When Cu8Se3O (No. 216) is calculated with r2SCAN (remark: doubtful: the cell and its end members may not have kept one structure), the alloy formation enthalpy from the Pn-3m parent compounds Cu2O and Cu2Se is 90.11 meV atom⁻¹.